Calculated properties

cubic yttria (#206), Bi-on-Y substitution (Bi_Y), Y site, CN = 6 (O), d_avg = 2.28 Å, M = 0 μB (q = -2), 1 μB (q = -3), metastable at q = -3 / r2SCAN meta-GGA (remark: one charge is never the lowest (negative U); one charge would lose its carrier to a band; such energies were too low in their lab check) / vertical photoionization energy (electron release from charge -3): 1.23 eV